First-principles data

## rhombohedral Ba2Pt6BAs [R-3m]
r2SCAN results
nearest neighbours (Pt–B): 2.21 Å
nearest neighbours (Pt–As): 2.54 Å
nearest neighbours (Ba–Pt): 3.36 Å

## SrCu2P4 [I4/mmm]
r2SCAN results
states at the Fermi level per eV per atom of its element (Sr 4d): 0.15
states at the Fermi level per eV per atom of its element (Cu 3d): 0.097
states at the Fermi level per eV per atom of its element (P 3p): 0.21